Computed values

Task: estimate the r2SCAN+rVV10 result for a rutile TiO2 supercell (8 formula units) containing 1 oxygen vacancy and 2 Er substituting for Ti (lowest arrangement found, stress-free, space group Imm2) (remark: not checked against measurements).
Answer: mean bond distance around Ti 1.906 angstrom, minimum Ti bond distance d_min 1.764 angstrom, effective coordination number (ECoN) of Ti 4.9, maximum deviation of titanium from its ideal crystallographic position 0.44 angstrom, mean bond distance around Er 2.212 angstrom and minimum Er bond distance d_min 2.179 angstrom

Q: What does r2SCAN+rVV10 give for a rutile-type TiO2–ZrO2 superlattice with (001) interfaces (2 and 2 cation planes in turn, stress-free, space group I-4) (remark: not checked against measurements)?
A: The mean bond distance around Ti is 1.963 angstrom, the minimum Ti bond distance d_min is 1.903 angstrom, the effective coordination number (ECoN) of Ti is 5.8, the maximum deviation of titanium from its ideal crystallographic position is 0.10 angstrom, the mean bond distance around Zr is 2.089 angstrom and the minimum Zr bond distance d_min is 2.069 angstrom.

Q: What does r2SCAN+rVV10 give for rutile TiO2 ((110) film clamped to the lattice of IrO2, space group Cmm2) (remark: not checked against measurements)?
A: The mean bond distance around Ti is 1.931 angstrom, the minimum Ti bond distance d_min is 1.858 angstrom, the effective coordination number (ECoN) of Ti is 5.1, the maximum deviation of titanium from its ideal crystallographic position is 0.22 angstrom and the maximum deviation of oxygen from its ideal crystallographic position is 0.02 angstrom.

Q: What does r2SCAN+rVV10 give for TiO2 (anatase) ((112) film at 0% biaxial strain, space group I41/amd) (remark: not checked against measurements)?
A: The mean bond distance around Ti is 1.945 angstrom, the minimum Ti bond distance d_min is 1.929 angstrom, the effective coordination number (ECoN) of Ti is 6, the maximum deviation of titanium from its ideal crystallographic position is 0.00 angstrom and the maximum deviation of oxygen from its ideal crystallographic position is 0.00 angstrom.

Q: What does r2SCAN+rVV10 give for an anatase TiO2 supercell of 8 formula units with 2 Ti replaced by Y and 2 H added interstitially (lowest arrangement found, stress-free, space group P1) (remark: not checked against measurements; the anatase cell is partly reconstructed)?
A: The mean bond distance around Ti is 1.911 angstrom, the effective coordination number (ECoN) of Ti is 5.1, the mean bond distance around Y is 2.312 angstrom, the effective coordination number (ECoN) of Y is 6.6, the mean bond distance around H is 1.040 angstrom and the effective coordination number (ECoN) of H is 1.1.

Task: estimate the r2SCAN+rVV10 result for anatase-phase TiO2 in which 1 Sc and 1 V replace Ti atoms in a cell of 16 formula units (lowest arrangement found, stress-free, space group P1) (remark: not checked against measurements).
Answer: mean bond distance around Ti 1.944 angstrom, minimum Ti bond distance d_min 1.787 angstrom, effective coordination number (ECoN) of Ti 5.9, maximum deviation of titanium from its ideal crystallographic position 0.22 angstrom, mean bond distance around V 1.821 angstrom and minimum V bond distance d_min 1.697 angstrom

Q: What does r2SCAN+rVV10 give for rutile TiO2 with 1 Ti replaced by Al and 1 by Ta in a supercell of 8 formula units (lowest arrangement found, (001) film at +2% biaxial strain, space group Cm) (remark: not checked against measurements)?
A: The mean bond distance around Ti is 1.955 angstrom, the minimum Ti bond distance d_min is 1.805 angstrom, the effective coordination number (ECoN) of Ti is 5.7, the maximum deviation of titanium from its ideal crystallographic position is 0.18 angstrom, the mean bond distance around Al is 1.931 angstrom and the minimum Al bond distance d_min is 1.893 angstrom.

Q: What does r2SCAN+rVV10 give for Ga-doped anatase TiO2 with 2 Ga substituting for Ti and 1 oxygen vacancy per 24 formula units (lowest arrangement found, stress-free, space group Pm) (remark: not checked against measurements)?
A: The mean bond distance around Ti is 1.939 angstrom, the effective coordination number (ECoN) of Ti is 5.8, the mean bond distance around Ga is 1.916 angstrom and the effective coordination number (ECoN) of Ga is 5.

Q: What does r2SCAN+rVV10 give for a rutile TiO2 supercell (8 formula units) containing 1 oxygen vacancy and 2 Y substituting for Ti (lowest arrangement found, (110) film clamped to the lattice of SnO2, space group Imm2) (remark: not checked against measurements; for one orientation of the dopants)?
A: The mean bond distance around Ti is 1.911 angstrom, the minimum Ti bond distance d_min is 1.765 angstrom, the effective coordination number (ECoN) of Ti is 4.8, the maximum deviation of titanium from its ideal crystallographic position is 0.44 angstrom, the mean bond distance around Y is 2.253 angstrom and the minimum Y bond distance d_min is 2.228 angstrom.

Task: estimate the r2SCAN+rVV10 result for anatase TiO2 with 2 Sr for Ti and 2 O vacancies in 8 formula units (lowest arrangement found, stress-free, space group P-1) (remark: not checked against measurements; the anatase cell is probably only metastable; the anatase cell is partly reconstructed).
Answer: mean bond distance around Ti 1.870 angstrom, effective coordination number (ECoN) of Ti 4.5, mean bond distance around Sr 2.474 angstrom and effective coordination number (ECoN) of Sr 5.9

Task: estimate the r2SCAN+rVV10 result for anatase TiO2:Zr (1 Zr_Ti per 16 f.u.) (stress-free, space group P-4m2) (remark: not checked against measurements).
Answer: mean bond distance around Ti 1.948 angstrom, minimum Ti bond distance d_min 1.885 angstrom, effective coordination number (ECoN) of Ti 5.9, maximum deviation of titanium from its ideal crystallographic position 0.08 angstrom, mean bond distance around Zr 2.052 angstrom and minimum Zr bond distance d_min 2.026 angstrom

Q: What does r2SCAN+rVV10 give for a rutile-type TiO2–GeO2 superlattice with (001) interfaces (3 and 3 cation planes in turn, stress-free, space group Amm2) (remark: not checked against measurements)?
A: The mean bond distance around Ti is 1.941 angstrom, the minimum Ti bond distance d_min is 1.882 angstrom, the effective coordination number (ECoN) of Ti is 5.9, the maximum deviation of titanium from its ideal crystallographic position is 0.15 angstrom, the mean bond distance around Ge is 1.900 angstrom and the minimum Ge bond distance d_min is 1.885 angstrom.

Task: estimate the r2SCAN+rVV10 result for an anatase TiO2 supercell of 8 formula units with 1 Ga and 1 Sb substituting for Ti (lowest arrangement found, stress-free, space group P-42m) (remark: not checked against measurements).
Answer: mean bond distance around Ti 1.948 angstrom, minimum Ti bond distance d_min 1.890 angstrom, effective coordination number (ECoN) of Ti 5.9, maximum deviation of titanium from its ideal crystallographic position 0.07 angstrom, mean bond distance around Ga 1.960 angstrom and minimum Ga bond distance d_min 1.932 angstrom

Q: What does r2SCAN+rVV10 give for TiO2:Sn (rutile, 1 Sn_Ti in 8 f.u.) ((001) film at +2% biaxial strain, space group P1) (remark: not checked against measurements)?
A: The mean bond distance around Ti is 1.957 angstrom, the minimum Ti bond distance d_min is 1.873 angstrom, the effective coordination number (ECoN) of Ti is 5.7, the maximum deviation of titanium from its ideal crystallographic position is 0.19 angstrom, the mean bond distance around Sn is 2.057 angstrom and the minimum Sn bond distance d_min is 2.048 angstrom.

Q: What does r2SCAN+rVV10 give for α-PbO2-type TiO2 with 4 Al for Ti and 2 O vacancies in 12 formula units (lowest arrangement found, stress-free, space group P-1) (remark: not checked against measurements; the α-PbO2-type cell is probably only metastable; the α-PbO2-type cell's phonons weren't tested)?
A: The mean bond distance around Ti is 1.927 angstrom, the effective coordination number (ECoN) of Ti is 5.2, the mean bond distance around Al is 1.837 angstrom and the effective coordination number (ECoN) of Al is 4.9.

Task: estimate the r2SCAN+rVV10 result for (Al, F) co-doped anatase TiO2 (1 Al_Ti + 1 F_O in 8 f.u.) (lowest arrangement found, stress-free, space group Cm) (remark: not checked against measurements).
Answer: mean bond distance around Ti 1.938 angstrom, effective coordination number (ECoN) of Ti 5.8, mean bond distance around Al 1.883 angstrom and effective coordination number (ECoN) of Al 6

Task: estimate the r2SCAN+rVV10 result for a (111) superlattice of perovskite SrTiO3 and LaAlO3 (1 and 1 cation planes in turn, stress-free, space group I-4) (remark: not checked against measurements; its symmetry isn't settled).
Answer: mean bond distance around Ti 1.949 angstrom, minimum Ti bond distance d_min 1.949 angstrom, effective coordination number (ECoN) of Ti 6, maximum deviation of titanium from its ideal crystallographic position 0.00 angstrom and maximum deviation of oxygen from its ideal crystallographic position 0.21 angstrom

Q: What does r2SCAN+rVV10 give for an anatase TiO2 supercell of 16 formula units with 1 Ti replaced by La and 1 H added interstitially (lowest arrangement found, stress-free, space group Pm) (remark: not checked against measurements)?
A: The mean bond distance around Ti is 1.939 angstrom, the effective coordination number (ECoN) of Ti is 5.7, the mean bond distance around La is 2.337 angstrom, the effective coordination number (ECoN) of La is 5.9, the mean bond distance around H is 0.971 angstrom and the effective coordination number (ECoN) of H is 1.

Q: What does r2SCAN+rVV10 give for anatase TiO2 with 1 Ga for Ti and 1 P for Ti in 8 formula units (lowest arrangement found, stress-free, space group P1) (remark: not checked against measurements)?
A: The mean bond distance around Ti is 1.917 angstrom, the effective coordination number (ECoN) of Ti is 5.3, the mean bond distance around Ga is 1.844 angstrom, the effective coordination number (ECoN) of Ga is 3.8, the mean bond distance around P is 1.551 angstrom and the effective coordination number (ECoN) of P is 4.

Task: estimate the r2SCAN+rVV10 result for TiO2:Ge (rutile, 1 Ge_Ti in 8 f.u.) ((101) film clamped to the lattice of RuO2, space group P-1) (remark: not checked against measurements).
Answer: mean bond distance around Ti 1.946 angstrom, minimum Ti bond distance d_min 1.892 angstrom, effective coordination number (ECoN) of Ti 5.9, maximum deviation of titanium from its ideal crystallographic position 0.08 angstrom, mean bond distance around Ge 1.899 angstrom and minimum Ge bond distance d_min 1.883 angstrom

Q: What does r2SCAN+rVV10 give for brookite TiO2 with 2 substitutional B_Ti and 1 V_O in 16 formula units (lowest arrangement found, stress-free, space group P1) (remark: not checked against measurements; the brookite cell's phonons weren't tested)?
A: The mean bond distance around Ti is 1.926 angstrom, the effective coordination number (ECoN) of Ti is 5.4, the mean bond distance around B is 1.380 angstrom and the effective coordination number (ECoN) of B is 3.

Q: What does r2SCAN+rVV10 give for (P, N) co-doped anatase TiO2 (2 P_Ti + 2 N_O in 8 f.u.) (lowest arrangement found, stress-free, space group P21) (remark: not checked against measurements)?
A: The mean bond distance around Ti is 1.932 angstrom, the effective coordination number (ECoN) of Ti is 5.4, the mean bond distance around P is 1.584 angstrom and the effective coordination number (ECoN) of P is 3.9.

Q: What does r2SCAN+rVV10 give for TiO2 with a rutile-type crystal structure ((101) film strained 25% of the way to the lattice of SnO2, space group P1) (remark: not checked against measurements; its symmetry isn't settled)?
A: The mean bond distance around Ti is 1.958 angstrom, the minimum Ti bond distance d_min is 1.904 angstrom, the effective coordination number (ECoN) of Ti is 5.9, the maximum deviation of titanium from its ideal crystallographic position is 0.07 angstrom and the maximum deviation of oxygen from its ideal crystallographic position is 0.01 angstrom.

Task: estimate the r2SCAN+rVV10 result for an anatase TiO2 supercell of 16 formula units with 1 Ti replaced by Sc and 1 H added interstitially (lowest arrangement found, stress-free, space group Pm) (remark: not checked against measurements).
Answer: mean bond distance around Ti 1.944 angstrom, minimum Ti bond distance d_min 1.847 angstrom, effective coordination number (ECoN) of Ti 5.9, maximum deviation of titanium from its ideal crystallographic position 0.11 angstrom, mean bond distance around Sc 2.063 angstrom and minimum Sc bond distance d_min 2.006 angstrom